First-principles data

Crystal, Symmetry, Theory, Remark, Result
trigonal CsSiO6I, P312, GGA-PBEsol, doubtful, hole mass (harmonic mean over directions) 2.605 m_e
monoclinic HfZr3Ge4, Cm, GGA-PBEsol, -, volume 18.2 Å³/atom